DFT results

| Crystal | Space group | System | Theory | Result |
|---|---|---|---|---|
| monoclinic Sr2CaWO6 | - | - | r²SCAN+U | E_f -3.1 eV atom⁻¹ |
| Sr3PbMgO6 | R-3c | spin polarization neglected | r2SCAN | V/N 14 Å3/atom |
| Zr2Ni2Cu | Immm | - | r2SCAN | theoretical bandgap 0.0 eV |
| K3GaV2O8 | P-3m1 | - | HSE06 | theoretical bandgap 5.0 eV |